Computed values

With r2SCAN, we obtain for C11b PdTi2 (at a temperature of 600 K) a frequency at 50% cumulative lattice thermal conductivity of 62 cm-1 and a frequency at 90% cumulative lattice thermal conductivity of 226 cm-1.